We ran DFT (PBEsol) on Ta-site vanadium in tantalum monoarsenide (space group #109) (1 out of 18) and found that its substitutional energy is 0.3 eV.
We ran r²SCAN+rVV10 on a Co substitutional (site 1 of 3) in open-framework elemental silicon (Si24) (1 out of 60) and found that its substitutional energy is 2.2 eV.
When Mn substituting for Si in chalcopyrite ZnSiP2 (space group I-42d) (1 in 10) is calculated with MS-PBEl (remark: doubtful: it includes the strain energy of another functional's geometry), the substitutional energy is 1.5 eV.
When Ta-site Sn (site 2 of 2) in C6 Ta3 Ti2 V1 (space group #2) (1 out of 6) is calculated with hybrid DFT (HSE06), the substitutional energy is 6.7 eV.
We ran hybrid DFT (HSE06) on Te-site Sb (site 2 of 2) in ordered GeSe₀.₂₅Te₀.₇₅ (space group #8) (1 out of 9) (remark: doubtful: it includes the strain energy of another functional's geometry) and found that its substitutional energy is 0.7 eV.
We ran MS-B86bl on Ta-site Nb in Fe4 Sc1 Ta1 (space group #216) (1 out of 4) (remark: doubtful: it includes the strain energy of another functional's geometry) and found that its substitutional energy is 0.1 eV.
We ran hybrid DFT (HSE06) on Nb-site Zr (site 1 of 3) in Nb7 Ti1 (space group #139) (1 out of 28) and found that its substitutional energy is 0.5 eV.
We ran r²SCAN+D3(BJ)-ATM on C-site Si (site 1 of 3) in disilver carbonate (space group #174) (1 out of 6) (remark: doubtful: it includes the strain energy of another functional's geometry) and found that its substitutional energy is -2.1 eV.
When Li substituting for Hg (site 1 of 2) in MgHgSe2 (space group P1) (1 in 8) is calculated with BLYP (remark: doubtful: it includes the strain energy of another functional's geometry), the substitutional energy is -0.9 eV.
When Bi-site Sn (site 2 of 2) in Bi1 O3 Sr1 (space group #15) (1 out of 8) is calculated with hybrid DFT (HSE06) (remark: doubtful: it includes the strain energy of another functional's geometry), the substitutional energy is -1.3 eV.
When Y-site Lu (3-fold site) in In1 N2 Y3 (space group #194) (1 out of 18) is calculated with r²SCAN+SOC (remark: doubtful: it includes the strain energy of another functional's geometry), the substitutional energy is -0.1 eV.
We ran DFT (r2SCAN) on Ga-site Pb in digallium pentatelluride (space group #87) (1 out of 16) and found that its substitutional energy is 1.0 eV.
When Si substituting for Sb in Mn2Ni9Sb (space group P4/mmm) (1 in 4) is calculated with BEEF-vdW (remark: doubtful: it includes the strain energy of another functional's geometry), the substitutional energy is -1.0 eV.
When Si-site Sn in Be1 Hf1 Si1 (space group #194) (1 out of 24) is calculated with hybrid DFT (HSE06), the substitutional energy is 2.0 eV.
We ran PET-OMat-S (machine-learned potential) on Ag-site Mg in wurtz-stannite Ag₂CdSiS₄ (1 out of 8) and found that its substitutional energy is -1.7 eV.
When As-site Si in As1 La2 O2 P1 Pd2 (space group #99) (1 out of 4) is calculated with hybrid DFT (HSE06), the substitutional energy is 0.2 eV.
When W-site Nb (site 2 of 2) in Mo1 Se8 V1 W2 (space group #25) (1 out of 4) is calculated with hybrid DFT (HSE06) (remark: doubtful: it includes the strain energy of another functional's geometry), the substitutional energy is -0.9 eV.
We ran DFT (r2SCAN) on Sb-site In (4-fold site) in Cu1 La1 Pd1 Sb2 (space group #67) (1 out of 12) and found that its substitutional energy is 0.0 eV.
When Se-site P (site 1 of 4) in Hf1 Se8 Sn3 (space group #2) (1 out of 16) is calculated with r²SCAN+D3(BJ) (remark: doubtful: it includes the strain energy of another functional's geometry), the substitutional energy is 2.3 eV.
When Zn-site Ag (6-fold site) in ordered inverse spinel dizinc titanate (1 out of 8) is calculated with DFT (LDA) (remark: doubtful: it includes the strain energy of another functional's geometry), the substitutional energy is 3.9 eV.
We ran MACE-MPA-0 (machine-learned potential) on Mo-site Sc in alpha-molybdenum diboride (1 out of 8) and found that its substitutional energy is -2.7 eV.
When Nb substituting for Ti (site 2 of 2) in Ti4GaC2As (space group P-6m2) (1 in 16) is calculated with SG4, the substitutional energy is 0.2 eV.
We ran r²SCAN+SOC on B-site C (site 4 of 4) in B4 Nb3 Ti1 (space group #25) (1 out of 16) (remark: doubtful: it includes the strain energy of another functional's geometry) and found that its substitutional energy is 0.9 eV.
We ran r²SCAN+D3(BJ)-ATM on N-site S (site 1 of 3) in C1 Hf1 N1 Zr1 (space group #156) (1 out of 9) and found that its substitutional energy is 1.9 eV.